r2SCAN run on Ag₂SiO₃ (#19) finished: square root of the per-axis mean-square displacement (MSD) of Ag at 298 K = 0.125 Å, square root of the per-axis mean-square displacement (MSD) of Si at 298 K = 0.090 Å, square root of the per-axis mean-square displacement (MSD) of O at 298 K = 0.112 Å
r2SCAN run on TiCr2 (Fd-3m), at 300 K finished: force from third-order IFCs as % of that from second-order IFCs at classical thermal displacements = 7, percent of heat-carrying phonon scattering due to four-phonon processes = 6, coherences' conductivity κC as a percentage of total lattice thermal conductivity = 0.00
r2SCAN run on YAlO₃ (#62) finished: directionally averaged linear thermal expansion coefficient αL at 100 K = 2.0 ppm/°C, directionally averaged linear thermal expansion coefficient αL at 200 K = 5.0 ppm/°C, directionally averaged linear thermal expansion coefficient αL at 300 K = 6.9 ppm/°C, directionally averaged linear thermal expansion coefficient αL at 400 K = 7.8 ppm/°C, directionally averaged linear thermal expansion coefficient αL at 500 K = 8.4 ppm/°C, directionally averaged linear thermal expansion coefficient αL at 700 K = 8.9 ppm/°C; vs experiment: linear thermal expansion coefficient = 9 10⁻⁶/K (perovskite, single crystal)
r²SCAN+U+rVV10 run on rokühnite (FeCl₂·2H₂O) (remark: has imaginary modes; without LO-TO splitting) finished: highest Γ-point phonon frequency = 3554 cm^-1
r²SCAN+U and PBEsol+U run on stibivanite-2O (VSb₂O₅) finished: low-frequency dielectric constant = 11.1
r²SCAN + SOC run on LaAu₃Sc₄O₁₂ (#204), p-type carriers finished: thermopower at 900 K for a doping level of 1e+18 cm⁻³ = 825 μV/K, thermopower at 900 K for a doping level of 1e+19 cm⁻³ = 627 μV/K, thermopower at 900 K for a doping level of 1e+20 cm⁻³ = 428 μV/K, thermopower at 900 K for a doping level of 1e+21 cm⁻³ = 228 μV/K
r2SCAN run on LaInS₃ (#62) finished: electronic part of the relative permittivity (εel) = 8.03, ε_ion = 16.0, refractive index n = 2.83, birefringence Δn = 0.056, reflectivity below the band gap = 0.229, electronic part of the polarisability (αel) = 18.6 Å³ per formula unit
HSE06 + SOC run on MgSb₂F₁₂ (#2), mobile electrons finished: thermopower at 900 K for a doping level of 1e+18 cm⁻³ = -604 μV/K, thermopower at 900 K for a doping level of 1e+19 cm⁻³ = -406 μV/K, thermopower at 900 K for a doping level of 1e+20 cm⁻³ = -216 μV/K, thermopower at 900 K for a doping level of 1e+21 cm⁻³ = -66 μV/K
r2SCAN run on α-AgF₂ (#61) finished: vibrational free energy at 50 K = 40 meV/atom, vibrational free energy at 100 K = 36 meV/atom, vibrational free energy at 200 K = 19 meV/atom, vibrational free energy at 298 K = -7 meV/atom, vibrational free energy at 600 K = -130 meV/atom, vibrational free energy at 1000 K = -352 meV/atom
r2SCAN run on Ac2O3 (P-3m1) finished: rms thermal displacement of Ac atoms parallel to c at 298 K = 0.076 Å, Ac RMS displacement ⊥ c at 298 K = 0.077 Å, rms thermal displacement of O atoms parallel to c at 298 K = 0.106 Å, O RMS displacement ⊥ c at 298 K = 0.101 Å
r²SCAN+rVV10 run on Li₂BaSiSe₄ (#121), 600 K finished: force from third-order IFCs as % of that from second-order IFCs at classical thermal displacements = 25, percent of heat-carrying phonon scattering due to four-phonon processes = 14, coherences' conductivity κC as a percentage of total lattice thermal conductivity = 9
r²SCAN+rVV10 run on TlBiTe₂ (#166) finished: rms thermal displacement of Tl atoms parallel to c at 298 K = 0.148 Å, Tl RMS displacement ⊥ c at 298 K = 0.153 Å, rms thermal displacement of Bi atoms parallel to c at 298 K = 0.130 Å, Bi RMS displacement ⊥ c at 298 K = 0.115 Å, rms thermal displacement of Te atoms parallel to c at 298 K = 0.111 Å, Te RMS displacement ⊥ c at 298 K = 0.104 Å
r2SCAN run on wurtz-stannite Li₂CdSiS₄ (remark: signs depend on the cell's orientation) finished: electronic EO coefficient r33^el = -1.46 pm/V, electronic EO coefficient r51^el = 0.75 pm/V, electronic EO coefficient r23^el = 0.70 pm/V, electronic EO coefficient r13^el = 0.73 pm/V, electronic EO coefficient r42^el = 0.64 pm/V
r2SCAN run on Mg₂B₂₄C (#118) finished: electronic part of the relative permittivity (εel) = 7.81, ε_ion = 2.37, refractive index n = 2.80, birefringence Δn = 0.036, reflectivity below the band gap = 0.224, electronic part of the polarisability (αel) = 33.7 Å³ per formula unit
r2SCAN run on TaPd (#129), 600 K finished: force from third-order IFCs as % of that from second-order IFCs at classical thermal displacements = 17, percent of heat-carrying phonon scattering due to four-phonon processes = 16, coherences' conductivity κC as a percentage of total lattice thermal conductivity = 2
HSE06 + SOC run on Cs₂B₁₂H₁₂ (#202), mobile electrons finished: thermopower at 600 K for a doping level of 1e+18 cm⁻³ = -512 μV/K, thermopower at 600 K for a doping level of 1e+19 cm⁻³ = -316 μV/K, thermopower at 600 K for a doping level of 1e+20 cm⁻³ = -138 μV/K
r2SCAN run on BaMgO2 (P3121), at 600 K finished: lattice thermal conductivity κL of an individual 100 nm crystallite along the a axis = 1.8 W m⁻¹ K⁻¹, lattice thermal conductivity κL of an individual 100 nm crystallite along the b axis = 1.8 W m⁻¹ K⁻¹, grain-interior phonon thermal conductivity parallel to c at 100 nm grain size = 1.9 W m⁻¹ K⁻¹
r2SCAN run on ZnIrTaO₆ (#102) finished: vibrational free energy at 50 K = 67 meV/atom, vibrational free energy at 100 K = 66 meV/atom, vibrational free energy at 200 K = 57 meV/atom, vibrational free energy at 298 K = 40 meV/atom, vibrational free energy at 600 K = -46 meV/atom, vibrational free energy at 1000 K = -216 meV/atom
r²SCAN+rVV10 run on Ca₂MgSn₃Te₆ (#12) finished: root mean square displacement (RMSD) of Sn along the crystallographic a axis at 298 K = 0.129 Å, b-axis RMS displacement of Sn at 298 K = 0.131 Å, rms thermal displacement of Sn atoms parallel to c at 298 K = 0.131 Å, root mean square displacement (RMSD) of Te along the crystallographic a axis at 298 K = 0.112 Å, b-axis RMS displacement of Te at 298 K = 0.109 Å, rms thermal displacement of Te atoms parallel to c at 298 K = 0.109 Å
r2SCAN run on stannite Cu₂CoSiS₄, 600 K finished: κL,a = 4.4 W m⁻¹ K⁻¹, κ_lat (b axis) = 4.4 W m⁻¹ K⁻¹, lattice thermal conductivity along [001] = 3.5 W m⁻¹ K⁻¹
r2SCAN run on MgP (#136), 300 K finished: κL,a = 12 W m⁻¹ K⁻¹, κ_lat (b axis) = 12 W m⁻¹ K⁻¹, lattice thermal conductivity along [001] = 15 W m⁻¹ K⁻¹
r2SCAN run on hcp Ag (P63/mmc) finished: electrical resistivity along the a axis at 300 K = 2.0 uOhm cm, ρ (I ∥ c) at 300 K = 1.9 uOhm cm; vs experiment: Ag (Fm-3m): resistivity = 1.6 μΩ cm (bulk), resistivity = 1.59 μΩ cm (DC)
r2SCAN run on kesterite Ag₂ZnGeS₄ (#82) finished: elastic constant C16 = -0.5 GPa
HSE06 + SOC run on TiSb2 (I4/mcm), electrons finished: thermopower at 900 K for a doping level of 1e+18 cm⁻³ = -29 μV/K, thermopower at 900 K for a doping level of 1e+19 cm⁻³ = -30 μV/K, thermopower at 900 K for a doping level of 1e+20 cm⁻³ = -33 μV/K, thermopower at 900 K for a doping level of 1e+21 cm⁻³ = -55 μV/K